Ge3Si (P3m1), neutral Ge vacancy (site 9 of 9), 36-atom cell, Si-rich by optB88-vdW (remark: doubtful: it includes the strain energy of another functional's geometry) => defect formation energy 2.24 eV
ScTe (P63/mmc), neutral Sc interstitial, 32-atom cell by DFT-PBE => density of states within about 0.4 eV of the Fermi level 0.752 states/eV per atom
Ta5NbC6 (C2/m, no. 12) by DFT-PBE => lattice constant a 5.481 Å, lattice constant b 9.500 Å, lattice constant c 5.481 Å, density 13.20 g/cm³, mean distance to the nearest neighbour 2.231 Å, β of the conventional cell 109.4 °
MgSc2Al, (110) film, about 7 Å thick, with Cd for the outermost Mg by DFT-PBE => work function 4.00 eV
Ni2Ga3 (0001) surface (P-3m1, no. 164), 4.9 Å film by DFT-PBEsol => work function 4.68 eV
Hf2TiNb3N6 (P3m1) by DFT-PBE => elastic constant C33 580.7 GPa, elastic constant C44 116.2 GPa, Poisson's ratio (Hill average) 0.265
FeAl2B6 (R-3m, no. 166) by SevenNet-0 (machine-learned potential) => elastic constant C44 20.42 GPa, Poisson's ratio (Hill average) 0.369
wurtzite indium nitride (11-20) surface, 9.0 Å film by DFT-PBEsol => ionization potential 5.42 eV
Ba2TiPbO6 (P4mm), neutral F interstitial, 30-atom cell, from the pure elements by r²SCAN+rVV10 (remark: doubtful: it includes the strain energy of another functional's geometry) => defect formation energy -0.50 eV
NiCu4 (C2/m), (100) surface, 7.1 Å film by PW91 => calculated band gap 0.00 eV [measured: bulk Cu0.8Ni0.2 (alloy): band gap 0 eV (metallic, no gap)]
SrFe2As2 (I4/mmm), (101) surface, 7.5 Å film by DFT (LDA) => density of states within about 0.2 eV of the Fermi level 0.911 states/eV per atom, spin polarisation near the Fermi level -28.68 %, largest spin moment on one atom 2.032 μB
MnNiTi2O6 (R3, no. 146), vanadium substituting for Ti (site 1 of 2), 1 in 8 by DFT-PBEsol (remark: not the ground state) => net spin moment of the cell 27 μB, largest spin moment on one atom 4.219 μB
hexagonal zinc telluride (P6_3mc, no. 186), neutral Te vacancy, 36-atom cell, Zn-rich by DFT-PBEsol => defect formation energy 2.34 eV
RbVCl3 (P63/mmc), S substituting for Cl, 16.7% S by DFT (r2SCAN) => net spin moment of the cell 5 μB, largest spin moment on one atom 2.277 μB
Cs2KRbS6 (Cm), (010) surface, 11.4 Å film by PET-MAD-S 1.6 (machine-learned potential) => surface energy 0.26 J/m²
ScAl2N3 (P-3m1, no. 164) by DFT (LDA) => calculated widest gap near the Fermi level 1.967 eV, calculated gap between filled and empty levels 1.967 eV